| Compound | Symmetry | System | Theory | Remark | Result |
|---|---|---|---|---|---|
| Fe$_3$Ge | Pm$\bar{3}$m | zirconium incorporated on the iron sublattice, 8.33% Zr substitution | MS-PBEl | - | density of states within about 0.4 eV of the Fermi level 0.560 states/eV per atom; spin polarisation near the Fermi level -2.72 %; net spin moment of the cell 24.76 μB; largest spin moment on one atom 2.475 μB |
| Sc3GeTe2 | Fddd | (001) surface, 18.0 Å film | HSE06 | - | work function 3.63 eV |
| pyrite-type FeTe$_2$ | Pa$\bar{3}$ | (0 0 1)-oriented surface, 12.4 Å slab | r²SCAN+rVV10 | - | electron affinity 4.51 eV |
| BaPPd | P2$_1$3 | neutral palladium-on-phosphorus antisite, 24-atom supercell | r²SCAN+SOC | - | density of states within about 0.4 eV of the Fermi level 0.409 states/eV per atom |
| NiAlS2 | I-42d | - | LDA | - | density of states within about 0.2 eV of the Fermi level 0.691 states/eV per atom; spin polarisation near the Fermi level -39.56 %; largest spin moment on one atom 0.688 μB |
| S$_8$SnTi$_2$W | C2/m | neutral tin-on-titanium antisite, 36-atom supercell | MS0 | - | density of states within about 0.4 eV of the Fermi level 0.310 states/eV per atom |
| CdCsLiO$_2$ | P$\bar{1}$ | (0 1 0)-oriented surface, 22.5 Å slab | BLYP+D3(BJ) | doubtful: it includes the strain energy of another functional's geometry | surface energy 0.92 J/m² |
| In4GaAl3N8 | Cm | neutral Ga-on-Al antisite (site 1 of 3), 32-atom cell | r²SCAN+D4 | - | calculated widest gap near the Fermi level 1.189 eV; calculated gap between filled and empty levels 1.189 eV |
| Al$_6$As$_4$GaP$_3$ | Imm2 | neutral aluminum monovacancy (site 1 of 6), 28-atom supercell | r²SCAN | - | mean outward shift of the defect site's first shell of neighbours 0.013 Å; largest shift of a host atom 0.020 Å |
| Cs4BeP2 | R-3m | - | HSE06 | - | calculated smallest direct gap 1.990 eV |
| SrRuP | P4/nmm | (100) surface, 4.0 Å film | GGA-PBEsol | - | density of states within about 0.2 eV of the Fermi level 1.050 states/eV per atom |
| sodalite-type Al$_6$Ca$_4$O$_{13}$ | - | gallium incorporated on the aluminum sublattice, sublattice concentration 1/12 | r²SCAN | - | calculated widest gap near the Fermi level 4.430 eV; calculated gap between filled and empty levels 4.430 eV |